DFT results

- InNi3 in #194, (11-20) surface: r²SCAN surface energy σ 1.5 J/m^2
- inverse spinel Fe2NiO4 in #74: HSE06, on the structure from r²SCAN+U, of the electrons alone, at long wavelengths birefringence Δn 0.064, optical refractive index 2.311; vs experimental value: Fe2NiO4 (trevorite, Fd-3m): refractive index = 2.3 (at 589 nm)